{"compound": "tolovkite (IrSbS)", "space_group": "P213", "system": "(001) surface, 15.1 Å film", "method": "HSE06", "ionization potential [eV]": 5.35}
{"compound": "ordered GaTe0.5S0.5", "system": "ultrathin sheet", "method": "HSE12s", "ionization potential [eV]": 6.06}
{"compound": "BaAg2GeS4(001) surface", "space_group": "I222", "system": "11.9 Å film", "method": "r2SCAN", "ionization potential [eV]": 5.12}
{"compound": "CsCl-type cesium hydride(110) surface", "system": "10.5 Å film", "method": "HSE06", "ionization potential [eV]": 3.45}